The reaction O-H* + TiI4 → O-TiI3* + HI at a full inhibitor layer of (dimethylamino)trimethylsilane (bound by SiMe3(NMe2) + H* → SiC3H9* + C2H7N; 2.8 per nm²), less one molecule per cell, on a-SiO2 (4.1 OH/nm²) (1.45 nm² periodic slab model) was studied in ωB97M-V//r2SCAN+rVV10 (remark: not checked against measurements; one patch of a glass that a learned potential made; the slab has a lower form), where its transition-state energy (relative to the separated reactants) equals 0.21 eV, its activation barrier (from the adsorbed state) equals 0.88 eV, its shift of the transition-state energy by the inhibitor (inhibited less uninhibited surface, each at its best site) equals 0.51 eV, its reaction energy (from the separated reactants to the adsorbed products) equals -0.32 eV and its reaction energy (from the separated reactants to the separated products) equals -0.09 eV.
The reaction Si2Cl6 → Si(SiCl3)Cl2* + Cl* at a full inhibitor layer of butanethiol (bound by BuSH → C4H9S* + ½ H2; 6.1 per nm²) on bare W(110) (1.48 nm² cell) was studied in r2SCAN+rVV10 (remark: not checked against measurements; from a constrained structure, not a true saddle; the inhibitors move aside, over an unknown barrier), where its transition-state energy (relative to the separated reactants) equals 2.61 eV, its activation barrier (from the adsorbed state) equals 2.94 eV and its shift of the transition-state energy by the inhibitor (inhibited less uninhibited surface, each at its best site) equals 3.36 eV.
The reaction [C8H17S]* + Hf(NMe2)4 → NMe2* + [C8H17S]Hf(NMe2)3 (Hf(NMe2)4 = tetrakis(dimethylamido)hafnium) at a full inhibitor layer of 1-octanethiol (bound by OctSH + OH* → C8H17S* + H2O; 4.2 per nm²) on amorphous HfO2 with 6.7 OH per nm² (1.19 nm² cell) was studied in rev-vdW-DF2//r2SCAN+rVV10 (remark: not checked against measurements; a higher saddle may lie on the way; from a constrained structure, not a true saddle; one patch of a glass that a learned potential made), where its transition-state energy (relative to the separated reactants) equals 2.45 eV and its activation barrier (from the adsorbed state) equals 3.03 eV.
Within optB88-vdW//r2SCAN+rVV10, the reaction ZnEt2 → ZnEt* + Et* (ZnEt2 = diethylzinc) at a full inhibitor layer of butanethiol (bound by BuSH → C4H9S* + ½ H2; 5.9 per nm²), less one molecule per cell, on clean Mo(110) surface (1.54 nm² periodic slab model) (remark: not checked against measurements; the top may be a constrained point on the way into the layer) is found to have a transition-state energy (relative to the separated reactants) of 0.03 eV and a shift of the transition-state energy by the inhibitor (inhibited less uninhibited surface, each at its best site) of 1.70 eV.
The reaction Mo(CO)6 → Mo(CO)5* + CO* at a full inhibitor layer of 3-hexyne (bound by hexyne → C6H9* + ½ H2; 2.8 per nm²) on clean TiN (100) facet (1.78 nm² periodic slab model) was studied in r2SCAN+rVV10 (remark: not checked against measurements; from a constrained structure, not a true saddle), where its transition-state energy (relative to the separated reactants) equals 0.63 eV and its shift of the transition-state energy by the inhibitor (inhibited less uninhibited surface, each at its best site) equals 1.72 eV.
The reaction N-H* + MoCp2H2 → N-MoH2(C5H5)* + CpH (MoCp2H2 = bis(cyclopentadienyl)dihydridomolybdenum) at a full inhibitor layer of acetic acid (bound by AcOH + NH2* → C2H3O2* + NH3; 4.3 per nm²), less one molecule per cell, on a-Si3N4 slab terminated by NH2 (4.3 nm⁻²) and NH (4.3 nm⁻²) (1.16 nm² periodic slab model) was studied in HSE06-D3(BJ)//r2SCAN+rVV10 (remark: not checked against measurements; its edge-sharing tetrahedra may be unusually reactive; one patch of a glass that a learned potential made; the slab has a lower form), where its transition-state energy (relative to the separated reactants) equals 2.84 eV, its activation barrier (from the adsorbed state) equals 3.75 eV, its shift of the transition-state energy by the inhibitor (inhibited less uninhibited surface, each at its best site) equals 1.42 eV, its reaction energy (from the separated reactants to the adsorbed products) equals 2.10 eV and its reaction energy (from the separated reactants to the separated products) equals 2.39 eV.
Within optB88-vdW//r2SCAN+rVV10, the reaction [C5H7O2]* + HfCp2Me2 → Me* + [C5H7O2]Hf(C5H5)2Me* (HfCp2Me2 = bis(cyclopentadienyl)dimethylhafnium) at a full inhibitor layer of acetylacetone (enol) (bound by Hacac → C5H7O2* + ½ H2; 2.5 per nm²), less one molecule per cell, on clean Ru(0001) surface (1.57 nm² periodic slab model) (remark: not checked against measurements; from a constrained structure, not a true saddle) is found to have a transition-state energy (relative to the separated reactants) of -0.38 eV and an activation barrier (from the adsorbed state) of 0.74 eV.
The reaction Mn(EtCp)2 → C14H17Mn* + H* (by C-H scission; Mn(EtCp)2 = bis(ethylcyclopentadienyl)manganese) on clean Cu(111) surface (0.88 nm² periodic slab model) was studied in r2SCAN+rVV10 (remark: this method missed its lab check on barriers; crowded by its periodic images; the gas's spin state is unsure), where its transition-state energy (relative to the separated reactants) equals -0.78 eV.
The reaction O-H* + MoCl5 → O-MoCl4* + HCl at a full inhibitor layer of butanethiol (bound by BuSH + OH* → C4H9S* + H2O; 5.8 per nm²) on hexagonal La2O3(0001) surface with a hydroxyl density of 10.0 OH/nm² (1.20 nm² periodic slab model) was studied in r2SCAN+rVV10 (remark: not checked against measurements; from a constrained structure, not a true saddle; the slab has a lower form; the surface has many forms, and lower ones may exist), where its transition-state energy (relative to the separated reactants) equals 3.94 eV, its activation barrier (from the adsorbed state) equals 4.48 eV and its shift of the transition-state energy by the inhibitor (inhibited less uninhibited surface, each at its best site) equals 7.62 eV.
Within rev-vdW-DF2//r2SCAN+rVV10, the reaction Ru(tmm)(CO)3 → Ru(tmm)(CO)2* + CO (Ru(tmm)(CO)3 = tricarbonyl(trimethylenemethane)ruthenium) at a full inhibitor layer of pyridine (bound by pyridine → pyridine*; 1.9 per nm²), less one molecule per cell, on disordered RuO2 layer on Ru(0001), with 3.8 OH per nm² (a model of ruthenium's native oxide) (1.57 nm² periodic slab model) (remark: not checked against measurements; from a constrained structure, not a true saddle; its electronic state is in doubt; one patch of a glass that a learned potential made; the products lie above the transition state) is found to have a transition-state energy (relative to the separated reactants) of 0.25 eV and a shift of the transition-state energy by the inhibitor (inhibited less uninhibited surface, each at its best site) of -0.34 eV.
The reaction [C4H12NSi]* + Ru(tmm)(CO)3 → [C4H12NSi]Ru(tmm)(CO)2* + CO (Ru(tmm)(CO)3 = tricarbonyl(trimethylenemethane)ruthenium) at a full inhibitor layer of bis(dimethylamino)dimethylsilane (bound by SiMe2(NMe2)2 + H* → SiC4H12N* + C2H7N; 2.0 per nm²) on OH-terminated a-MoO3 (4.1 OH/nm²) as a model for molybdenum native oxide (1.46 nm² periodic slab model) was studied in r2SCAN+rVV10 (remark: not checked against measurements; an unconfirmed saddle; one patch of a glass that a learned potential made), where its transition-state energy (relative to the separated reactants) equals 1.25 eV and its activation barrier (from the adsorbed state) equals 1.81 eV.
Within r2SCAN+rVV10, the reaction MoCl5 → MoCl4* + Cl* at a full inhibitor layer of acetic acid (bound by AcOH + OH* → C2H3O2* + H2O; 3.4 per nm²) on amorphous WO3 with 4.1 OH per nm² (a model of tungsten's native oxide) (1.46 nm² cell) (remark: not checked against measurements; one patch of a glass that a learned potential made) is found to have a transition-state energy (relative to the separated reactants) of -0.65 eV, an activation barrier (from the adsorbed state) of 0.49 eV, a shift of the transition-state energy by the inhibitor (inhibited less uninhibited surface, each at its best site) of 0.09 eV and a reaction energy (from the separated reactants to the adsorbed products) of -1.36 eV.